Simulation summary

InAl3As4 [P-43m], Sn on In's site, an ordered alloy by DD-RSH-CAM → r_min(Sn–As), charge state q = 0 2.64 Å, off-center displacement of Sn (charge state 0) 0.02 Å, r_min(Sn–As), charge state q = -1 2.62 Å, off-center displacement of Sn (charge state -1) 1.25 Å
aqueous cleavage of the Si-O bond of Si(C(CH3)3)(OH)2-OSiH3 (a cluster model of a low-k film or a silane's monolayer) by acid hydrolysis with H3O⁺, 3 further explicit waters, etchant at 1 mol/L, associative path by ωB97M-V/SMD//B3LYP-D4 (remark: this method missed its lab check; probably too high, as the hydronium must stay beside the bond) → effective activation Gibbs energy at 25 °C (maximum rise above the lowest preceding minimum, reactants included) 102.9 kJ mol⁻¹, log10 of the Eyring rate constant per bond (s⁻¹) at 25 °C and 1 M etchant -5.2, base-10 logarithm of the second-order rate constant per bond in L/(mol·s) from the Eyring equation at 25 °C and infinite dilution -5.2
reaction CoCp2* → Co(cyclo[CCHCHCHCH])(Cp)* + H* on Co/Si-terminated CoSi(100) precovered with 6.4 Cl per nm², 1.56 nm² cell by r2SCAN+rVV10//rev-vdW-DF2 (remark: the same calculation in rev-vdW-DF2 missed its lab check on clean surfaces' barriers; includes a transfer of charge that depends on the cell, and is probably overstated; the slab's lower magnetic state isn't used) → intrinsic activation energy of the surface step, from the adsorbed reactant 0.78 eV
β-Ga2O3 (space group C2/m) doped with 3.2×10²¹ cm⁻³ Bi (8.33% substitution on the Ga sublattice), periodic array of neutral dopants, site beside 6 O, at the undoped r2SCAN lattice, no spin-orbit coupling by HSE06 on r2SCAN geometries (remark: not checked against measurements) → computed in-gap impurity band centroid above the valence band edge 1.61 eV, computed offset from the valence band maximum to the bottom of the in-gap dopant band 1.18 eV, computed in-gap impurity band maximum above the valence band edge 1.74 eV, fractional occupation of the impurity band in the band gap 100 %, degree of localisation on Bi of the impurity band in the gap 30 %, contribution of the atoms neighboring Bi to the in-gap impurity band 59 %
ScAl [#221] by RPBE on rescaled r2SCAN geometries → bulk DOS at the Fermi level 0.407 states/(eV atom)
hexagonal GaN, Ga_{i}-P_{N} complex, net spin 0 μB at charge +3 and 1 μB at charge +2, in a metastable form at charge +2 by HISS + one-dimensional multiphonon theory with HSE06 coupling (remark: one charge is never the lowest (negative U); from an extrapolated curve; depends on where the coupling is taken; such values missed their lab check badly, and real capture can be far faster) → direct multiphonon-emission cross section for conduction-band electron capture at room temperature, q = +3 3.7e-14 cm²
β-Si3N4(0001) with 6.0 OH/nm² and 6.0 NH/nm², band of the antisymmetric Si-N stretch of NH bonded to two Si (mixed with the Si-O stretch of OH bonded to Si; one mode per cell) at the reacting site before the step O-H* + HfCl4 → O-HfCl3* + HCl, 1.5 nm² cell by HSE06-D3(BJ) (remark: such values missed their lab check in r2SCAN+rVV10) → harmonic vibrational frequency 948 1/cm
gas-phase ion-pair formation e⁻ + Ge(MeCp)2 → Ge(MeCp)⁺ + MeCp⁻ + e⁻ by B2GP-PLYP-D3(BJ)//ωB97X-D3(BJ) (remark: not checked against measurements) → E_th (thermochemical, 0 K) 6.07 eV
cyclo[C(CH3)N(CH3)SiN(CH3)] adsorbed on Ni/Si-terminated NiSi(010) (axes b < a < c) by rev-vdW-DF2 → nearest-neighbour C_ads–Si_surf distance 2.00 Å, nearest-neighbour N_ads–Ni_surf distance 2.10 Å, nearest-neighbour Si_ads–Ni_surf distance 2.36 Å, shortest bond between an Si atom of the adsorbate and an Si atom of the surface 2.61 Å, nearest-neighbour N_ads–Si_surf distance 1.87 Å, intra-adsorbate C–C bond length 1.51 Å
RuTi [#221], N_{i} diffusion, at the highest saddle for diffusion in three dimensions, N next to 2 Ti and 4 Ru by r2SCAN (remark: rough, from a coarse k-mesh) → trace of the relaxation volume tensor 9.8 Å3
antiferrodistortive SrTiO3, H_{i}-Al_{Ti} complex, charge +1, spin 1/2, about C1 symmetry, nucleus: O with 1 Al at 1.89 Å, 1 Ti at 2.17 Å and 2 Sr at 2.67 to 2.81 Å, with the most spin by PBEsol on HSE06 geometries (remark: some of the distortion may be the host's own) → ¹⁷O hyperfine coupling (A_xx + A_yy + A_zz)/3 -24.7 MHz, uniaxial hyperfine constant b of the oxygen-17 nucleus (A∥ = a + 2b) -59.6 MHz, eQV_zz/h at the ¹⁷O nucleus -6.18 MHz, local spin population from Voronoi analysis 0.396 electrons
hexagonal La2O3 [#164], H_{i}-Si_{La} complex, charge +2, C1 but nearly Cs symmetry, local vibrational mode: the 7th highest of 7, a bend or wag of H across its bond to O by r2SCAN (remark: may depend on the cell's size and k-points) → harmonic frequency 657 1/cm
α-Al2O3 [R-3c], Ge on Al's site next to Hf on Al's site, charge -1, spin 1/2, about C3 symmetry, nucleus: Hf with 6 O at 2.00 to 2.17 Å, part of the defect, 2.7 Å from the atom with the most spin by HSE06 (remark: the isotropic part lacks core polarization) → ¹⁷⁷Hf principal hyperfine coupling constant (smallest in magnitude) 67.1 MHz, ¹⁷⁷Hf HFC principal value A_ii (second largest in magnitude) 67.1 MHz, ¹⁷⁷Hf principal hyperfine coupling constant (largest in magnitude) 82.9 MHz
bare (-111) surface of monoclinic ZrO2, surface Zr atom (bonded to 6 O, and to C of the adsorbate; 0.8 Å below the adsorbate-free surface's top heavy atom) beside intact adsorbed InMe3, coverage 0.75 per nm² by PBEsol ΔSCF on r2SCAN+rVV10 geometries (remark: its lab check passed, but had no case like this; its calibration, in a metal, may not carry over; less sure for a transition metal in a compound) → Zr 3d5/2 binding energy (referenced to the vacuum level of the adsorbate-free surface, calibrated to one measured line) 186.45 eV
a free-standing (001) film of 6 cation layers cut from polar orthorhombic (Pca21) Hf0.5Zr0.5O2, polar axis c, Hf and Zr in alternate planes, 1×2 cell, with 2 × (OH⁻ added on the positive face and H⁺ added on the negative face), doped with 2 Dy for Hf and 1 O vacancy per 53 Å² cell, dopants in the outermost cation layer at the polarization's positive face by r2SCAN on r2SCAN+rVV10 geometries (remark: not checked against measurements; includes a lasting rearrangement of the host) → dopant solution energy per Dy atom, bixbyite Dy2O3 consumed and monoclinic HfO2 released -0.262 eV per Dy
amorphous ternary oxide containing indium and zinc in a mole ratio of 2 to 1, O atom (neighbours In at 2.13 Å (which has 6 O), In at 2.17 Å (5 O), In at 2.18 Å (5 O), In at 2.24 Å (5 O)), defect-free, quenched sample 2, 1 eV broadening, energy scale calibrated to ZnO's measured peak by r2SCAN with half a core hole (remark: such values missed their lab check; a learned potential made the glass) → rising-edge energy at 0.25 Mb in the O K-edge absorption spectrum 531.34 eV, centroid energy of the O K-edge absorption spectrum between 528 and 548 eV 538.39 eV, O K-edge XANES peak energy (peak 1 of 3) 533.3 eV, hν at the 2nd of 3 O K-edge absorption maxima 539.7 eV, photon energy at the 3rd of 3 O K-edge absorption maxima 545.7 eV
Pb2ZrTiO6 [#160], Mn_{Ti} by r2SCAN with HSE06 band edges (remark: less sure for a partly filled d or f shell; the host's gap is unsure; this method missed its lab check) → transition level ε(−2/−1) measured from the VBM 2.48 eV, transition level ε(−2/−1) measured down from the CBM 1.39 eV
substitutional Sc replacing one Si atom in the outermost plane of the Si-terminated C49-TiSi2(021) surface, axes a < c < b by rev-vdW-DF2 (remark: the real surface would probably be partly covered by its own adatoms) → height h of Sc above the top atoms of the bare surface 0.51 Å, Sc offset from the lattice site 0.74 Å, shortest Sc–Si distance 2.69 Å, shortest Sc–Ti distance 2.87 Å, Sc Bader charge 1.07 e, maximum host-atom displacement 0.25 Å
HfSi2 [Cmcm], C49 structure, axes c < a < b, in tension along [100], other stresses relaxed by r2SCAN → E_strain at tensile strain ε = 1% 1.0 meV atom⁻¹, E_strain at tensile strain ε = 2.5% 6.3 meV atom⁻¹, E_strain at tensile strain ε = 5% 24.4 meV atom⁻¹, E_strain at tensile strain ε = 7.5% 52.8 meV atom⁻¹, E_strain at tensile strain ε = 10% 89.5 meV atom⁻¹
IrF6 + CH3SH → Ir(CH3S)F5 + HF (gas-phase protonolysis) by PW6B95-D3(BJ) on a saddle from the learned potential OrbMol-v2 (remark: not checked against measurements; DFT didn't confirm this saddle; strong spin-orbit coupling is left out) → transition-state electronic energy relative to the separated reactants (quartet path, step 1 of 2) -58.3 kJ/mol
monoclinic Ga2O3, N_{O}-Mg_{Ga} complex, charge 0, on the O site with 3 Ga at 1.84 to 1.94 Å and the Ga site with 6 O at 1.94 to 2.07 Å, atom: Mg with 5 O at 2.00 to 2.13 Å and 1 N at 2.12 Å, part of the defect by r2SCAN ΔSCF (remark: such values missed their lab check, which had only other elements; the frozen core may make Mg's shifts 10 to 20% too large) → Mg 2p core-level shift with respect to Mg_Ga in the -1 charge state 0.24 eV, Mg 2p initial-state CLS vs. Mg_Ga (q = -1) 0.30 eV, final-state relaxation contribution to the Mg 2p BE shift (reference: Mg on the Ga sublattice at charge -1) -0.06 eV
SnF4(001), reaction Sn* + 4 F* + 2 H(Me2amd)(g) → Sn vacancy + SnF2(Me2amd)2(g) + 2 HF(g) (Me2amd = N,N'-dimethylacetamidinate) at a top Sn atom (originally bonded to 6 F), 1.65 nm² cell by HSE06-D3(BJ)//r2SCAN+rVV10 (remark: r2SCAN+rVV10 missed its lab check on which materials etch) → energy of the overall reaction per atom removed 3.21 eV
InAlP2 (P-4m2) with Be on 12.5% of the In sites (1.4×10²¹ cm⁻³), ordered alloy, periodic array of neutral dopants, at the undoped r2SCAN lattice, no spin-orbit coupling by HSE06 on r2SCAN geometries (remark: not checked against measurements) → number of mobile holes per impurity atom 1, computed undoped host band gap 2.266 eV
a-InGaZnO (In:Ga:Zn = 10:1:1), In atom (bonded to 5 O; 2.49 Å from the defect) at an O vacancy holding two H (charge 0; as two H on metals; the missing O was bonded to 3 In and 1 Ga; nearest metals Ga at 1.8 Å, In at 2.3 Å, In at 2.4 Å, In at 2.5 Å and In at 3.6 Å) by HSE06 on r2SCAN geometries (remark: such values missed their lab check, which had only other elements; a learned potential made the glass; includes a lasting rearrangement of the glass) → C_Q(¹¹⁵In) 158 MHz